underdense amorphous InGaZnO4 of density 5.53 g/cm³, O atom (neighbours Ga at 1.89 Å (which has 4 O), Zn at 2.07 Å (5 O), In at 2.18 Å (5 O), In at 2.34 Å (6 O); H at 2.25 Å; 2.25 Å from the defect) at interstitial H (charge 0; as H on metal; nearest metals Zn at 1.8 Å, In at 2.4 Å, Zn at 2.5 Å, In at 2.9 Å and Ga at 3.2 Å)
functional: LAK on r2SCAN geometries
remark: a learned potential made the glass; this form is never the stable one in HSE06
Ns↑ − Ns↓ in the atom's PAW sphere: 0.006 electrons
atomic p spin population (PAW sphere): 0.070 electrons